Simulation summary

| compound | case | functional | remark | infrared intensity per cell for polarization perpendicular to the surface [km/mol] |
|---|---|---|---|---|
| Si(100)-(2×1) with 0.5 ML NH2 and 0.5 ML H (one of each on every dimer, NH2 all on one side of the row) | band of the wag of NH2 bonded to Si (mixed with the Si-N stretch of NH2 bonded to Si; 4 modes per cell) at the reacting site before the step N-H* + MoO2Cl2 → N-MoO2Cl* + HCl, 1.2 nm² cell | rev-vdW-DF2 | not checked against measurements | 200 |
| a-SiO2 surface at a coverage of 4.1 OH/nm² | band of the symmetric C-H stretch of CH3 bonded to Si (2 modes per cell) at the reacting site after the step O-H* + SiMe3(NMe2) → O-SiMe2(NMe2)* + CH4, 1.5 nm² cell | rev-vdW-DF2 | not checked against measurements; one small patch, and a learned potential made the glass; the product may have lower forms | 1.5 |